DFT results

LAK + a Boltzmann-Landauer line model predicts that a polycrystalline fcc Ir interconnect line with a 1 nm nonconducting liner (trench twice as deep as wide, 295 K, diffuse walls, grain length three times the conductor's width) (remark: not checked against measurements; some of the line model's inputs missed their lab checks; the functionals differ widely on the bulk resistivity) has a resistance per length (12 nm wide trench) of 478 Ω/μm.
PBEsol + spin-orbit coupling + a Boltzmann-Landauer line model gives a polycrystalline Au (fcc) line with a 1 nm nonconducting liner (trench twice as deep as wide, 295 K, diffuse walls, grain length a third of the conductor's width) (remark: not checked against measurements; some of the line model's inputs missed their lab checks; the grain boundaries' resistance may not be converged; the grain boundaries' resistance may depend on the cell) a resistance per length (12 nm wide trench) of 746 Ω/μm.